| compound | symmetry | system | method | Voronoi spin population of the atom [electrons] |
|---|---|---|---|---|
| diamond cubic Si | Fd-3m | Au on Si's site next to interstitial vanadium (V, which isn't a vacancy), charge +2, spin 1, about C2v symmetry, nucleus: Si with 3 Si at 2.35 to 2.39 Å, 1 V at 2.45 Å and 1 Au at 2.48 Å, 2.45 Å from the atom with the most spin, mean of 2 alike | r2SCAN on HSE06 geometries | -0.085 |